Computed values

At the DFT (r2SCAN) level, Sc3Ir5B2 (space group P4/mbm) shows a quadrupole asymmetry parameter for boron of 0.24 and a highest pure quadrupole resonance frequency of boron of 0.123 MHz. At the DFT (r2SCAN) level, SrAuIn2 (space group Cmcm, no. 63) shows an Au-site Vzz of -6.65 ×10²¹ V/m² and a quadrupole asymmetry parameter for gold of 0.11. According to r²SCAN + spin-orbit coupling, holes in Sn2As2Te5 (space group P-3m1) (remark: The undoped crystal's own electrons and holes change the coefficient by 10 μV/K or more up to 10¹⁹ per cm³ at 300 K, up to 10²⁰ at 600 K and up to 10²⁰ at 900 K, and the second set's often at heavier doping and lower temperature too. Those values hang on the gap, and on giving electrons and holes the same relaxation time. r2SCAN usually makes a gap too narrow) has a Seebeck coefficient at 300 K and a carrier concentration of 1e+21 cm⁻³ of 37 uV/K. At the r²SCAN+rVV10 with HSE06 band edges level, a vacant Bi site in Ba4Bi2O (space group I4mm, no. 107) (2a site at (0, 0, 0.53)) shows a (2+/1+) CTL above the VBM of 0.70 eV, a (2+/1+) CTL below the CBM of 0.37 eV and a (1+/0) CTL above the VBM of 1.06 eV. According to r²SCAN + spin-orbit coupling, TiCoZn2 (space group P2_1/m, no. 11) has a MAE density of 0.19 MJ/m³ and an anisotropy energy E_ani of 0.062 meV per magnetic atom. According to r²SCAN + spin-orbit coupling, CuMnOSe (space group P4/nmm, no. 129) has an orbital magnetic moment of manganese with spins along [110] of 0.014 μB, an orbital magnetic moment of copper with spins along [1 −1 0] of 0.021 μB and an orbital magnetic moment of manganese with spins along [1 −1 0] of 0.012 μB. At the r²SCAN+U level, Ag3CoF7 (space group P1) shows an E_f of -1.6 eV/atom. According to DFT (r2SCAN), AgIrO4 (space group P-1, no. 2) has a quadrupole asymmetry parameter for silver of 0.66, an Ir-site Vzz of 5.68 ×10²¹ V/m², a quadrupole asymmetry parameter for iridium of 0.65, an Ir quadrupolar coupling magnitude of 112 MHz and a highest pure quadrupole resonance frequency of iridium of 59.9 MHz. According to DFT (r2SCAN), Ca2ScGaS5 (space group Cmc2_1, no. 36) has an effective mass of the hole polaron of 1.5 m0. At the DFT (r2SCAN) level, Co5Pt (space group P4/mmm, no. 123) shows a Pt-site Vzz of 12.1 ×10²¹ V/m² and a quadrupole asymmetry parameter for platinum of 0.00. According to DFT (r2SCAN), the Mössbauer hyperfine parameters of 193Ir in Ni3Ir2B2 (space group C2/m, no. 12) has an Ir Mössbauer ΔEQ of 1.31 mm/s, an Ir-site Vzz of 8.02 ×10²¹ V/m² and a quadrupole asymmetry parameter for iridium of 0.60. At the r²SCAN+rVV10 with HSE06 band edges level, a F-on-Bi antisite defect in BaMgBiF (space group P4/nmm, no. 129) (remark: further charges may be stable) shows a (2+/1+) CTL above the VBM of 0.39 eV. According to DFT (r2SCAN), YAg2F6 (space group Immm, no. 71) has a magnon bandwidth of 361 meV, a spin stiffness D of 35 meV Å² and an exchange constant A of 0.11 pJ/m. According to r²SCAN+rVV10, Cs2IrBr6 (space group Fm-3m) has an Ir spin moment magnitude (with SOC) of 0.14 μB and a total spin magnetic moment with spin-orbit coupling of 0.26 μB per formula unit. At the DFT (r2SCAN) level, the 193Ir Mössbauer spectrum of CaY2Ir2 (space group P4/mbm) shows an Ir Mössbauer ΔEQ of -0.76 mm/s, an Ir-site Vzz of -4.69 ×10²¹ V/m² and a quadrupole asymmetry parameter for iridium of 0.59. According to G₀W₀@PBE, zincite (zinc(II) oxide) (r2SCAN-optimized structure) has a calculated lowest direct bandgap of 2.82 eV. When it is measured, the band gap is 3.44 eV (0 K).